According to r2SCAN meta-GGA, the (010) facet of Al3AsSb2 (space group Imm2) (19.1 Å thick layer) has a valence band maximum below the vacuum level of 5.14 eV.
According to GGA-PBE, W substituting for Ti in CrTiCN (space group R3m) (under +2% of biaxial strain in the (0001) plane, 25% W) (remark: not the ground state; doubtful) has a density of states N(E) averaged over approximately EF ± 0.4 eV of 0.466 states/eV per atom and an electron spin polarization in an energy window around EF of 24.94 %.